Simulation summary

B3LYP-D4/C-PCM predicts that aqueous Si–N cleavage in a silicon nitride cluster model (ring SiF2NH(SiH2NH), site SiF2-NH, etchant HF) (3 further explicit waters, etchant at 1 mol/L, associative path) (remark: this method missed its lab check; ωB97M-V's Si-N barriers are far below those from measured etch rates) has a ΔG at 25 °C from the lower to the upper of the two points defining the ωB97M-V barrier of 32.3 kJ mol⁻¹.
B3LYP-D4/C-PCM predicts that the cleavage of the Si-N bond in Si(NHSiH3)(OH)2-NHSiH3 (Si3N4 cluster model) by aqueous HF in the presence of HCl (3 further explicit waters, etchant at 1 mol/L, its parts already together, associative path) (remark: this method missed its lab check; ωB97M-V's Si-N barriers are far below those from measured etch rates) has a ΔG at 25 °C from the lower to the upper of the two points defining the ωB97M-V barrier of 40.3 kJ mol⁻¹.
B3LYP-D4/C-PCM gives Si–N bond cleavage in water of the SiON model cluster Si(OSiH3)2(NH2)–NHSiH3 by HF with added HCl (3 further explicit waters, etchant at 1 mol/L, its parts already together, associative path) (remark: this method missed its lab check; probably overstates the barrier, as another protonated group would leave first; another path, with a much lower barrier, may be taken instead; ωB97M-V's Si-N barriers are far below those from measured etch rates) a ΔG at 25 °C from the lower to the upper of the two points defining the ωB97M-V barrier of 28.1 kJ mol⁻¹.
B3LYP-D4/C-PCM predicts that the aqueous cleavage of the Si-O bond of Si(OSiH3)2F-OSiH3 (a cluster model of SiO2) by H3PO4 with H3O⁺ (3 further explicit waters, etchant at 1 mol/L, its parts already together, associative path) (remark: this method missed its lab check) has a ΔG at 25 °C from the lower to the upper of the two points defining the ωB97M-V barrier of 60.7 kJ mol⁻¹.